Computed values

Formula  Symmetry  Method  Atomic volume [Å³ per atom]
Mg3Fe3(PO4)4  P1  r2SCAN+U  12.5